Computed values

| Compound | Space group | Case | Theory | Remark | W 4f core-level shift with respect to W_Ga in the +3 charge state [eV] |
|---|---|---|---|---|---|
| InGaZnO4 | P2/m | Li on Zn's site next to W on In's site, Ga and Zn ordered in rows, charge +2, on the In site with 6 O at 2.15 to 2.21 Å, atom: W with 6 O at 1.84 to 2.06 Å, part of the defect | PBEsol ΔSCF on r²SCAN geometries | such values missed their lab check, which had only other elements; less sure, as charge may have moved towards the hole | -0.70 |